Compound	Case	Functional	Remark	lg θeq for molecular adsorption at 250 °C, with no reactions considered
amorphous SiO2 with 4.1 OH/nm²	tricarbonyl(cycloheptatriene)molybdenum adsorbed on a full inhibitor layer of acetic acid (bound by AcOH + OH* → C2H3O2* + H2O; 3.4 per nm²), supercell area 1.45 nm², p_gas = 10 Pa	transition-state theory on ωB97M-V//r²SCAN+rVV10	not checked against measurements; one patch of a glass that a learned potential made; the slab has a lower form; with estimated vibrations	-7.1